Simulation summary

Formula & Symmetry & Case & Method & Remark & Result \\
\hline
LiTi3S6 & P-3m1 & neutral Ti-on-Li antisite, 40-atom cell & r2SCAN & - & near-Fermi-level density of states (DOS, window half-width ≈ 0.4 eV) 0.440 states/eV per atom \\
Pt2Te3 & C2/m & - & PBE+D3(BJ) & - & near-Fermi-level density of states (DOS, window half-width ≈ 0.4 eV) 0.316 states/eV per atom \\
silver (Ag) & - & neutral Ag vacancy (VAg), 27-site supercell & PBEsol & doubtful & near-Fermi-level density of states (DOS, window half-width ≈ 0.4 eV) 0.249 states/eV per atom \\
IrRh4Al5 & P4/m & Sn substituting for Al (next to 8 Rh), 1 in 15 & PBEsol & doubtful & near-Fermi-level density of states (DOS, window half-width ≈ 0.4 eV) 0.350 states/eV per atom \\
Hf3ZnN & Cmcm & O-for-N substitution (ON), 1 out of 6 & PBE & - & near-Fermi-level density of states (DOS, window half-width ≈ 0.4 eV) 0.595 states/eV per atom \\
Ta2NbGe6 & C222 & Si-for-Ge substitution (SiGe) (next to 5 Ge, 3 Nb and 2 Ta), doped with 16.7% silicon & PBEsol & - & near-Fermi-level density of states (DOS, window half-width ≈ 0.4 eV) 0.331 states/eV per atom \\
Sc3MgC & Pm-3m & - & SCAN & - & near-Fermi-level density of states (DOS, window half-width ≈ 0.4 eV) 0.834 states/eV per atom \\
B2 PdMn & - & Co-for-Mn substitution (CoMn), 1 out of 16 & r2SCAN & - & near-Fermi-level density of states (DOS, window half-width ≈ 0.4 eV) 0.469 states/eV per atom; near-EF spin polarization 2.82 %; net μ_spin per cell 2.728 μB; largest local magnetic moment (spin contribution) 4.178 μB \\
HfZrSe2Te2 & P3m1 & Bi-for-Te substitution (BiTe) (next to 3 Zr), doped with 25% bismuth & PBE+D3(BJ) & - & near-Fermi-level density of states (DOS, window half-width ≈ 0.4 eV) 0.325 states/eV per atom \\
LiC6 & P6/mmm & - & PBEsol & - & near-Fermi-level density of states (DOS, window half-width ≈ 0.4 eV) 0.163 states/eV per atom \\
Ni6MoSi6 & P6/mmm & - & PBE & doubtful & near-Fermi-level density of states (DOS, window half-width ≈ 0.4 eV) 0.431 states/eV per atom \\
NbW4 & I4/mmm & neutral vacant W site (VW) (next to 8 W), 25-site supercell & PBEsol & - & near-Fermi-level density of states (DOS, window half-width ≈ 0.4 eV) 0.581 states/eV per atom \\
CaPd5 & P6/mmm & Au substituting for Pd (8-fold site), 1 in 30 & LDA & - & near-Fermi-level density of states (DOS, window half-width ≈ 0.4 eV) 0.802 states/eV per atom \\
AgAl & P3m1 & Zn-for-Al substitution (ZnAl) (site 3 of 4), doped with 25% zinc & r2SCAN & - & near-Fermi-level density of states (DOS, window half-width ≈ 0.4 eV) 0.297 states/eV per atom \\
tantalum disulfide (TaS2) & - & Sb-for-Ta substitution (SbTa) in a sheet, 1 out of 12 & PBEsol & - & near-Fermi-level density of states (DOS, window half-width ≈ 0.4 eV) 0.408 states/eV per atom \\
LaZn3PbSi & P63/mmc & - & r2SCAN & doubtful & near-Fermi-level density of states (DOS, window half-width ≈ 0.4 eV) 0.423 states/eV per atom \\